Calculated properties

Formula & Space group & Functional & DOS within ~0.4 eV of E_F [states/eV per atom] \\
\hline
ScAgAl & Amm2 & HSE06 & 0.513 \\